Simulation summary

monoclinic Ag6AuIn4Ni in Cm, #8 | DFT-r2SCAN | V/N 18.3 Å^3/atom